Q: What does DFT-r2SCAN give for CuFe2InSe4 (I-42m, no. 121)?
A: The formation enthalpy is -0.43 eV atom⁻¹.

Task: estimate the DFT-r2SCAN result for Sc3C4 (P4/mcc).
Answer: V/N 11.9 A^3/atom

Q: What does Boltzmann equation in PET-MAD, on a structure that the potential relaxed and DFT didn't give for AlW2O2F9 (P4/m, no. 83) (temperature: 300)?
A: The relative weight of the Wigner coherence term in κ_lat at room temperature (BTE with an ML interatomic potential) is 16.96 %, the 4-phonon scattering normalised by total scattering for heat-transporting modes at room temperature (phonon Boltzmann equation, MLFF) is 17.6 %, the MLIP-BTE mean free path Λ_50 at 50% thermal conductivity accumulation at room temperature is 3.1 nm, the aa component of the lattice thermal conductivity tensor at room temperature (phonon Boltzmann equation, ML interatomic potential) is 1.66 W/m-K, the lattice contribution to the thermal conductivity along b at room temperature (Boltzmann transport, ML interatomic potential) is 1.66 W/m-K and the c-axis lattice thermal conductivity at room temperature from the Boltzmann transport equation with a machine-learned potential is 4.49 W/m-K.

Task: estimate the r2SCAN+rVV10 result for the (10-14) surface of AgBiTi2O6 (R3).
Answer: surface formation energy 1.19 J m-2

Q: What does DFT-HSE06 give for Ni2W(CN)8 (I4/mcm, no. 140)?
A: The calculated min. direct gap is 2.53 eV and the calculated band-gap energy (incl. SOC) is 2.52 eV.

Q: What does DFT-r2SCAN give for Ge4Se (Immm, no. 71) (temperature: 300)?
A: The four-phonon scattering rate of heat-carrying phonons normalized to their total rate at room temperature (Boltzmann equation, r2SCAN functional) is 14.2 % and the r2SCAN BTE mean free path Λ_50 at 50% thermal conductivity accumulation at room temperature is 70.3 nm.

Q: What does r2SCAN+U give for TaMo2B3O12 (I41/amd, no. 141)?
A: The B_0 is 270 GPa.

Q: What does DFT-r2SCAN give for Hf2Mo3Si (P63/mmc, no. 194)?
A: The calculated VBM–CBM gap is 0.00 eV.